First-principles data

| Formula | Space group | Theory | Remark | Formation energy from the elements [eV per atom] | measured |
|---|---|---|---|---|---|
| Cd₃Zn₄Te₇ | R3m | SevenNet-l3i5 (machine-learned potential) | - | -0.46 | - |
| Bi₄STe₂Se₃ | Cm | PET-MAD-S 1.6+D3(BJ) (machine-learned potential) | - | -0.39 | - |
| Cr4GeC2As | P-6m2 | r2SCAN | doubtful: it includes the strain energy of another functional's geometry | 0.01 | - |
| Mg₂GeO₄ | P3̄m1 | PBEsol | - | -2.34 | - |
| UPO₄Cl | Cmcm | r2SCAN | - | -2.83 | - |
| Ti₇Co₆ | R3̄m | HSE06 | doubtful: it includes the strain energy of another functional's geometry | 0.00 | - |
| SnGe2Si3C2 | Pm | PBEsol | - | 0.60 | - |
| Cu₃NiTe₂Se₂ | Cmm2 | PBEsol | - | -0.08 | - |
| Fe8Al2Si | C2/m | PET-OMat-S (machine-learned potential) | - | -0.23 | - |
| La3AuAl3Si2 | P-62m | r2SCAN | - | -0.67 | - |
| Ta₄W₃ | Cm | HSE06 | doubtful: it includes the strain energy of another functional's geometry | -0.08 | - |
| Mo₃RuCo₂Si₃ | P3m1 | PBEsol | - | -0.12 | - |
| ZrMnZn₃Cu | R3m | PBEsol | - | -0.14 | - |
| HfTa₂Te₆ | C2/m | r2SCAN | doubtful: it includes the strain energy of another functional's geometry | -0.57 | - |
| InSbSe₃ | Cmc2₁ | rVV10 | - | -0.35 | - |
| Hf₄ZrC₅ | I4/mmm | PBEsol | - | -0.99 | - |
| AgAl₃ | P4/nmm | PET-MAD-S 1.6 (machine-learned potential) | - | -0.02 | - |
| Fe₂PtNi | I4̄m2 | PET-OMat-S (machine-learned potential) | - | -0.13 | - |
| Y3CuZn2 | P4/mmm | r2SCAN | - | -0.35 | - |
| SrTa₄O₁₁ | P6₃22 | PBEsol | - | -3.03 | - |
| Au₃In₃BiSb₂ | P3m1 | HSE06 | doubtful: it includes the strain energy of another functional's geometry | -0.09 | - |
| HfTi₂Fe₃Ir₃Ga₃ | Imm2 | MACE-MPA-0 (machine-learned potential) | - | -0.56 | - |
| Mo3Ge2Si4 | I4/mmm | BEEF-vdW | doubtful: it includes the strain energy of another functional's geometry | -0.32 | - |
| AgBO₂ | C2/c | N12 | doubtful: it includes the strain energy of another functional's geometry | -1.55 | - |
| Ni₃CuAl₂ | P4/mmm | r2SCAN | - | -0.46 | - |
| Pd₂Si | Fm3̄m | PBEsol | - | -0.66 | Pd2Si (P-62m): formation enthalpy = -0.8297 eV/atom |
| KPbF2Br | Cmcm | HSE06 | - | -2.23 | - |
| NaClF2 | R-3m | LDA | doubtful: it includes the strain energy of another functional's geometry | -1.82 | - |
| HfTiSe₃Te | Pm | SevenNet-0 (machine-learned potential) | doubtful: it includes the strain energy of another functional's geometry | -1.14 | - |
| LaCrCl2F4 | I4/mmm | PBEsol | - | -2.78 | - |
| CaY₃ | P6̄m2 | HSE06 | doubtful: it includes the strain energy of another functional's geometry | 0.05 | - |
| SrPdIn₂Ga₂ | Cmc2₁ | r²SCAN+SOC | - | -0.49 | - |